{"formula": "(0 1 0)-oriented HgBeS2 surface", "sg": "Pmn2_1, orthorhombic", "case": "22.9 Å thick layer", "xc": "DFT-LDA", "electron affinity [eV]": 4.7}
{"formula": "(0 1 0)-oriented CdSiPAs surface", "sg": "Cc, monoclinic", "case": "8.1 Å thick layer", "xc": "HSE06 hybrid DFT", "electron affinity [eV]": 4.1}
{"formula": "(10-10)-oriented Al2InP2As surface", "sg": "P6_3mc, hexagonal", "case": "10.4 Å thick layer", "xc": "HISS", "electron affinity [eV]": 3.7}
{"formula": "(0 0 1)-oriented HgKSe surface", "sg": "C2/m, monoclinic", "case": "21.7 Å thick layer", "xc": "WC", "electron affinity [eV]": 2.5}
{"formula": "(1 0 0)-oriented Ag2TeS surface", "sg": "Cmc2_1, orthorhombic", "case": "8.9 Å thick layer", "xc": "HSE12s", "remark": "doubtful: this k-mesh is coarse for a metal", "electron affinity [eV]": 3.8}
{"formula": "SnCl2 (tin dichloride)", "sg": "C2/m, monoclinic", "case": "free-standing 2D crystal, 2-layer-thick film", "xc": "optB86b-vdW", "electron affinity [eV]": 3.9}
{"formula": "BeZnS2", "sg": "Cm", "case": "(010) surface, 5.4 Å film", "xc": "r²SCAN+D4", "electron affinity [eV]": 3.7}
{"formula": "(0 1 0)-oriented Pb3SSe2 surface", "sg": "P2_1/m, monoclinic", "case": "8.5 Å thick layer", "xc": "WC", "electron affinity [eV]": 3.4}
{"formula": "Ge", "sg": "P42/mnm", "case": "(110) surface, 9.2 Å film, hydrogen-capped", "xc": "r2SCAN meta-GGA", "electron affinity [eV]": 3.5}
{"formula": "BSe (boron monoselenide)", "case": "free-standing 2D crystal", "xc": "PBEsol+D3", "electron affinity [eV]": 2.9}
{"formula": "Li2O (dilithium oxide)", "sg": "P4_2/mnm, tetragonal", "case": "(1 1 0) slab, 9.1 Å thick layer", "xc": "HSE06 hybrid DFT", "electron affinity [eV]": 0.9}
{"formula": "BaSrZnP2", "sg": "Cmc21", "case": "(110) surface, 8.2 Å film", "xc": "HSE06 hybrid DFT", "electron affinity [eV]": 1.5}
{"formula": "(0 1 0)-oriented Cd2Pb2S3Te surface", "sg": "Cm, monoclinic", "case": "10.2 Å thick layer", "xc": "GAM", "electron affinity [eV]": 3.6}
{"formula": "ZnSiSb2", "sg": "I-42d", "case": "(110) surface, 12.8 Å film", "xc": "DFT (PBEsol)", "electron affinity [eV]": 4.5}
{"formula": "SrS3 (strontium trisulfide)", "sg": "P-42_1m, tetragonal", "case": "(1 0 0) slab, 10.0 Å thick layer", "xc": "r2SCAN meta-GGA", "electron affinity [eV]": 3.8}
{"formula": "(10-10)-oriented IrNaS2 surface", "sg": "P-3m1, trigonal", "case": "9.4 Å thick layer", "xc": "HSE06 hybrid DFT", "electron affinity [eV]": 4.2}
{"formula": "(1 0 0)-oriented K3F2Br surface", "sg": "Immm, orthorhombic", "case": "10.7 Å thick layer", "xc": "DFT-LDA", "electron affinity [eV]": 1.7}
{"formula": "(11-20)-oriented Cd2RaP2 surface", "sg": "P-3m1, trigonal", "case": "6.6 Å thick layer", "xc": "r2SCAN meta-GGA", "electron affinity [eV]": 3.1}
{"formula": "ZrTe2 (zirconium(IV) telluride)", "sg": "C2/m, monoclinic", "case": "(0 1 0) slab, 3.9 Å thick layer", "xc": "optB88-vdW", "electron affinity [eV]": 4.7}
{"formula": "Sr2YTaO6 (strontium yttrium tantalate)", "sg": "P2_1/c, monoclinic", "case": "(0 1 0) slab, 11.7 Å thick layer", "xc": "r²SCAN+D3(BJ)-ATM", "electron affinity [eV]": 1.8}
{"formula": "Sr3SSe2", "sg": "P-3m1", "case": "(11-20) surface, 8.7 Å film", "xc": "DFT-LDA", "electron affinity [eV]": 1.9}
{"formula": "(0 0 1)-oriented SrH4N2 surface", "sg": "I4_1/amd, tetragonal", "case": "10.9 Å thick layer", "xc": "DFT (PBEsol)", "electron affinity [eV]": 1.8}
{"formula": "BiCuCa", "case": "(110) thin film, thickness ≈ 9 Å, Sr substituted for the outermost Ca", "xc": "DFT-LDA", "electron affinity [eV]": 2.4}
{"formula": "RhTiAs", "case": "(110) thin film, thickness ≈ 8 Å, indices referred to the ordered cell, P substituted for the outermost As", "xc": "HSE06 hybrid DFT", "electron affinity [eV]": 3.6}
{"formula": "(0 0 1)-oriented AlGa2InSe6 surface", "sg": "C2/c, monoclinic", "case": "6.5 Å thick layer", "xc": "HSE06 hybrid DFT", "electron affinity [eV]": 4.1}
{"formula": "BaSrTe2", "sg": "P4/mmm", "case": "(110) surface, 13.6 Å film", "xc": "rev-vdW-DF2", "electron affinity [eV]": 2.8}
{"formula": "(11-20)-oriented TlHgRbCl6 surface", "sg": "P312, trigonal", "case": "10.2 Å thick layer", "xc": "DFT (PBEsol)", "electron affinity [eV]": 5.2}
{"formula": "(11-20)-oriented CrMgF6 surface", "sg": "P312, trigonal", "case": "4.8 Å thick layer", "xc": "DFT (PBEsol)", "electron affinity [eV]": 7.4}
{"formula": "(0 0 1)-oriented AuCsTeSe2 surface", "sg": "C2/c, monoclinic", "case": "14.5 Å thick layer", "xc": "r2SCAN meta-GGA", "electron affinity [eV]": 3.2}
{"formula": "Bi3SbS2Te4", "sg": "Pm, monoclinic", "case": "free-standing 2D crystal, 1L", "xc": "HSE06+D3", "remark": "doubtful", "electron affinity [eV]": 4.4}
{"formula": "(1 0 0)-oriented tetragonal copper cadmium germanium selenide surface", "case": "11.5 Å thick layer", "xc": "DFT (PBEsol)", "electron affinity [eV]": 4.9}
{"formula": "(0 1 0)-oriented RhAsTe surface", "sg": "Pca2_1, orthorhombic", "case": "12.3 Å thick layer", "xc": "HSEsol", "electron affinity [eV]": 4.5}